[SevenNet-0 (machine-learned potential)] Pb2FeTaO6 (P4/mmm), -3.6% biaxial strain in the (110) plane, other dimensions held (remark: not the ground state): E(ε) − E(0) = 38.45 meV per atom, average of the two in-plane principal stresses (tension taken as positive) = -14.60 GPa
[PET-OMAD-S (machine-learned potential)] Y5N (R-3m), [1-100] axis strained uniaxially by -0.75%: E(ε) − E(0) = 0.409 meV per atom, uniaxial normal stress (compression negative) = -0.695 GPa
[r2SCAN] In2Si2O7 (C2/m), biaxial ε_∥ = -4.5%, (010) plane: E(ε) − E(0) = 41.82 meV per atom, average of the two in-plane principal stresses (tension taken as positive) = -12.03 GPa
[rev-vdW-DF2] NiPt3S8 (R-3m), biaxial ε_∥ = +0.8%, (10-10) plane: E(ε) − E(0) = 0.599 meV per atom, average of the two in-plane principal stresses (tension taken as positive) = 0.769 GPa